r²SCAN+U gives Mn$_8$CuY$_7$Te$_8$O$_{48}$ in P1 an enthalpy of formation of -2.15 eV per atom.
DFT-r2SCAN gives MoTc2B in Cmcm a shear modulus of 167 GPa and an E-modulus of 429 GPa.
DFT-r2SCAN predicts that the (101) face of WNbSi in Pnma has a surface energy γ of 2.49 J/m^2.
DFT-r2SCAN predicts that Cu$_3$Pd$_2$Pr in Imm2 has a density ρ of 9.17 g/cc, a decomposition energy ΔE$_d$ (compound minus competing phases) of 49 meV/atom and a DOS at E$_F$ of 0.26 per eV per atom.
r²SCAN+rVV10 predicts that inverse spinel zinc orthostannate in Imma (remark: or more) has a highest hole effective mass in any crystal direction of 50 mₑ.
r²SCAN+rVV10 predicts that Ag$_8$Se in I4/mmm has an enthalpy of formation of -0.01 eV per atom.
DFT-r2SCAN predicts that Ce3FeC3 in Cmcm has a B$_0$ of 106 GPa.
DFT-r2SCAN predicts that GaZnZr$_4$ in I422 has an enthalpy of formation of -0.35 eV per atom.
RPA, on RPBE's structures predicts that the (001) face of CuPd$_4$ in I4/mmm has an E$_{ads}$(H) from the RPA of -0.44 eV, a CO adsorption energy (RPA) of -1.46 eV and an atomic hydrogen adsorption energy minus CO adsorption energy within the random-phase approximation (RPA) of 1.03 eV.
r²SCAN+rVV10 predicts that IrRu$_{11}$O$_{48}$ in C2 (remark: the magnetic order is undecided) has a largest atom-resolved magnetic moment of 0.24 μB, a saturation magnetic polarisation J$_s$ of 0.01 T and an energy of the lowest non-ferromagnetic order relative to the ferromagnetic state of 0.0 meV per magnetic atom.
DFT-HSE06 gives GaLuO$_3$ in P6$_3$cm a HSE06 minimum same-k energy spacing from the lowest conduction band to the next near the conduction band minimum (up to 5 eV) of 1.11 eV.
DFT-r2SCAN predicts that Sn$_3$NiCa$_3$ in C2/m has a shear modulus of 30 GPa and an E-modulus of 76 GPa.
the study of a defect (r²SCAN, against HSE06's band edges) predicts that the As$_{\mathrm{Si}}$ defect in α-quartz silicon dioxide in P3$_2$21 has a defect formation energy at mid-gap under the most favorable growth conditions of 1.63 eV.
DFT-r2SCAN gives the (10-10) face of HfBa$_4$O$_6$ in R-3c a surface energy γ of 0.78 J/m^2.
r²SCAN+rVV10 predicts that InSn2Bi in I-42d has an average volume per atom of 36.9 Å³ per atom.
r²SCAN+rVV10 gives the (100) face of PdTl$_2$Br$_4$ in P4/mmm (remark: may be polar) a surface energy γ of 0.41 J/m^2.
r²SCAN+rVV10 gives NbSe3 in P21/m a density ρ of 6.41 g/cc, a decomposition energy ΔE$_d$ (compound minus competing phases) of 29 meV/atom, a cohesive energy per atom of 4.49 eV per atom and a DOS at E$_F$ of 0.29 per eV per atom. Experiment gives NbSe3 (monoclinic, Pm) a density of 6.406 g/cm³.
DFT-r2SCAN gives Ga$_3$Cu$_3$Te$_4$Se$_2$ in C2 a density ρ of 5.81 g/cc, a decomposition energy ΔE$_d$ (compound minus competing phases) of 17 meV/atom and a cohesive energy per atom of 3.27 eV per atom.
r²SCAN+U predicts that Ca$_8$Mo$_{15}$O$_{32}$Te in P1 has a net magnetization of 0.00 μ_B/atom.
DFT-r2SCAN gives Au$_2$CaSi in Cmcm a shear modulus of 25 GPa and an E-modulus of 68 GPa.
DFT-HSE06 gives ZnYCsTe$_3$ in Cmcm a computed band gap of 2.11 eV.
BEEF-vdW, on RPBE's structures gives the (0001) face of ZnNaGe in P-6m2 (slab: large) (remark: relaxed again to a c axis 7% longer than its try's) an E$_{ads}$(H) from BEEF-vdW of 0.10 eV, a CO adsorption energy (BEEF-vdW) of -0.29 eV and a BEEF-vdW adsorption energy difference E$_{ads}$(H) − E$_{ads}$(CO) of 0.39 eV.
DFT-r2SCAN predicts that MnTaGe in P-62m has an average volume per atom of 15.0 Å³ per atom.
r²SCAN+rVV10 predicts that PbSe$_3$ in P2$_1$/m has a shear modulus of 11 GPa and an E-modulus of 28 GPa.
r²SCAN+rVV10 predicts that the (001) face of In$_{15}$ScSb$_{16}$ in Cm has a surface energy γ of 0.48 J/m^2.
DFT-r2SCAN gives the (20-21) face of Ta$_3$GeC$_2$ in P6$_3$/mmc a surface energy γ of 1.91 J/m^2.
DFT-r2SCAN gives the (01-15) face of Ga$_4$Ni$_3$Li in R-3m (non-spin-polarized) a surface energy γ of 1.10 J/m^2.
DFT-HSE06 predicts that Ca$_5$SrO$_6$ in C2/m has a computed lowest direct bandgap of 5.48 eV.
the study of doping limits (r²SCAN, against HSE06's band edges) gives Sc2S3-type lutetium(III) selenide an n-type doping limit below the conduction band minimum of -0.97 eV and a p-type pinning energy relative to the VBM of 0.33 eV.
DFT-r2SCAN gives BiDy$_3$O$_3$ in C2/m a B$_0$ of 106 GPa.
an optimally tuned hybrid (PBE-based) gives CdAsP in Pna2$_1$ a SR exact-exchange weight from optimal tuning of 24.1 % and a spread of the Wannier function used for tuning of 3.91 Å².
DFT-r2SCAN gives the (110) face of ordered Sc$_{0.5}$Al$_{0.5}$N in Pna2$_1$ a surface energy γ of 1.90 J/m^2.